Calculations on an isolated pair of neutral Be and Ni atoms (lowest electronic state found, relative to the separate atoms) with scalar-relativistic LDA (remark: not checked against measurements) yield an interaction energy (0.8 Å apart) of 40.48 eV, an interaction energy (0.9 Å apart) of 22.29 eV, an interaction energy (1 Å apart) of 12.06 eV, an interaction energy (1.1 Å apart) of 6.065 eV, an interaction energy (1.2 Å apart) of 2.398 eV and an interaction energy (1.3 Å apart) of 0.090 eV.

Calculations on the P–Hf pair (neutral atoms, isolated) (lowest-energy electronic solution found, vs. two non-interacting atoms) with scalar-relativistic ωB97M-V (remark: not checked against measurements; lacks spin-orbit coupling, which matters here) yield an interaction energy (0.9 Å apart) of 191.2 eV, an interaction energy (1 Å apart) of 120.8 eV, an interaction energy (1.1 Å apart) of 76.49 eV, an interaction energy (1.2 Å apart) of 48.80 eV, an interaction energy (1.3 Å apart) of 31.36 eV and an interaction energy (1.4 Å apart) of 19.44 eV.

With scalar-relativistic LDA, we obtain for the H–Mn pair (neutral atoms, isolated) (lowest-energy electronic solution found, vs. two non-interacting atoms) (remark: not checked against measurements) an interaction energy (0.6 Å apart) of 34.90 eV, an interaction energy (0.7 Å apart) of 19.77 eV, an interaction energy (0.8 Å apart) of 11.09 eV, an interaction energy (0.9 Å apart) of 5.794 eV, an interaction energy (1 Å apart) of 2.455 eV and an interaction energy (1.1 Å apart) of 0.344 eV.

With scalar-relativistic r²SCAN, we obtain for an isolated pair of neutral Kr and Re atoms (lowest electronic state found, relative to the separate atoms) (remark: not checked against measurements; lacks spin-orbit coupling, which matters here) an interaction energy (3 Å apart) of 0.235 eV, an interaction energy (3.25 Å apart) of 0.119 eV, an interaction energy (3.5 Å apart) of 0.057 eV and an interaction energy (3.75 Å apart) of 0.023 eV.

Calculations on the Ne–S pair (neutral atoms, isolated) (lowest-energy electronic solution found, vs. two non-interacting atoms) with scalar-relativistic LDA (remark: not checked against measurements) yield an interaction energy (1.4 Å apart) of 5.261 eV, an interaction energy (1.5 Å apart) of 3.606 eV, an interaction energy (1.6 Å apart) of 2.578 eV, an interaction energy (1.8 Å apart) of 1.587 eV, an interaction energy (2 Å apart) of 0.834 eV and an interaction energy (2.2 Å apart) of 0.318 eV.

With scalar-relativistic CCSD(T), we obtain for an isolated pair of neutral Te and W atoms (lowest electronic state found, relative to the separate atoms) (remark: not checked against measurements; lacks spin-orbit coupling, which matters here) an interaction energy (1.1 Å apart) of 195.2 eV, an interaction energy (1.2 Å apart) of 128.0 eV, an interaction energy (1.3 Å apart) of 84.80 eV, an interaction energy (1.4 Å apart) of 56.69 eV, an interaction energy (1.5 Å apart) of 37.06 eV and an interaction energy (1.6 Å apart) of 22.91 eV.

Calculations on the Sb–Au pair (neutral atoms, isolated) (lowest-energy electronic solution found, vs. two non-interacting atoms) with scalar-relativistic CCSD(T) (remark: not checked against measurements) yield an interaction energy (1.5 Å apart) of 35.86 eV, an interaction energy (1.6 Å apart) of 22.05 eV, an interaction energy (1.8 Å apart) of 7.228 eV, an interaction energy (2 Å apart) of 1.036 eV, an interaction energy (2.2 Å apart) of -1.378 eV and an interaction energy (2.4 Å apart) of -2.123 eV.

Calculations on the Se–Au pair (neutral atoms, isolated) (lowest-energy electronic solution found, vs. two non-interacting atoms) with scalar-relativistic LDA (remark: not checked against measurements) yield an interaction energy (0.8 Å apart) of 569.2 eV, an interaction energy (0.9 Å apart) of 349.1 eV, an interaction energy (1 Å apart) of 215.5 eV, an interaction energy (1.1 Å apart) of 132.4 eV, an interaction energy (1.2 Å apart) of 81.48 eV and an interaction energy (1.3 Å apart) of 49.82 eV.

With scalar-relativistic ωB97M-V, we obtain for an isolated pair of neutral V and Cs atoms (lowest electronic state found, relative to the separate atoms) (remark: not checked against measurements) an interaction energy (2.2 Å apart) of 1.350 eV, an interaction energy (2.4 Å apart) of 0.445 eV, an interaction energy (2.6 Å apart) of -0.182 eV and an interaction energy (2.8 Å apart) of -0.554 eV.

Calculations on the Xe–W pair (neutral atoms, isolated) (lowest-energy electronic solution found, vs. two non-interacting atoms) with scalar-relativistic ωB97M-V (remark: not checked against measurements) yield an interaction energy (0.9 Å apart) of 499.1 eV, an interaction energy (1 Å apart) of 322.0 eV and an interaction energy (1.1 Å apart) of 211.6 eV.

With scalar-relativistic PBE0, we obtain for the B–Ti pair (neutral atoms, isolated) (lowest-energy electronic solution found, vs. two non-interacting atoms) (remark: not checked against measurements) an interaction energy (0.1 Å apart) of 8160.5 eV, an interaction energy (0.125 Å apart) of 5738.4 eV, an interaction energy (0.15 Å apart) of 4243.1 eV, an interaction energy (0.2 Å apart) of 2522.3 eV, an interaction energy (0.25 Å apart) of 1592.4 eV and an interaction energy (0.3 Å apart) of 1051.3 eV.

With scalar-relativistic ωB97M-V, we obtain for the Zn–Nb pair (neutral atoms, isolated) (lowest-energy electronic solution found, vs. two non-interacting atoms) (remark: not checked against measurements) an interaction energy (1.3 Å apart) of 36.40 eV, an interaction energy (1.4 Å apart) of 24.36 eV, an interaction energy (1.5 Å apart) of 16.54 eV, an interaction energy (1.6 Å apart) of 11.16 eV, an interaction energy (1.8 Å apart) of 4.884 eV and an interaction energy (2 Å apart) of 1.893 eV.

With scalar-relativistic r²SCAN, we obtain for the Cd–In pair (neutral atoms, isolated) (lowest-energy electronic solution found, vs. two non-interacting atoms) (remark: not checked against measurements) an interaction energy (0.8 Å apart) of 659.0 eV, an interaction energy (0.9 Å apart) of 415.6 eV, an interaction energy (1 Å apart) of 270.1 eV, an interaction energy (1.1 Å apart) of 178.2 eV, an interaction energy (1.2 Å apart) of 116.5 eV and an interaction energy (1.3 Å apart) of 75.47 eV.

With scalar-relativistic CCSD(T), we obtain for the H–V pair (neutral atoms, isolated) (lowest-energy electronic solution found, vs. two non-interacting atoms) (remark: not checked against measurements) an interaction energy (0.05 Å apart) of 4681.0 eV, an interaction energy (0.07 Å apart) of 2981.1 eV, an interaction energy (0.1 Å apart) of 1775.7 eV, an interaction energy (0.125 Å apart) of 1258.2 eV, an interaction energy (0.15 Å apart) of 939.8 eV and an interaction energy (0.2 Å apart) of 578.1 eV.

Calculations on a pair of neutral Cu atoms in vacuum (lowest-energy electronic solution found, vs. two non-interacting atoms) with scalar-relativistic Hartree-Fock (remark: not checked against measurements) yield an interaction energy (1.2 Å apart) of 35.05 eV, an interaction energy (1.3 Å apart) of 22.46 eV, an interaction energy (1.4 Å apart) of 14.16 eV, an interaction energy (1.5 Å apart) of 8.856 eV, an interaction energy (1.6 Å apart) of 5.501 eV and an interaction energy (1.8 Å apart) of 1.991 eV.

Calculations on an isolated pair of neutral Li and Cd atoms (lowest electronic state found, relative to the separate atoms) with scalar-relativistic r²SCAN (remark: not checked against measurements) yield an interaction energy (0.35 Å apart) of 849.4 eV, an interaction energy (0.4 Å apart) of 598.2 eV, an interaction energy (0.45 Å apart) of 433.5 eV, an interaction energy (0.5 Å apart) of 322.9 eV, an interaction energy (0.6 Å apart) of 191.8 eV and an interaction energy (0.7 Å apart) of 120.1 eV.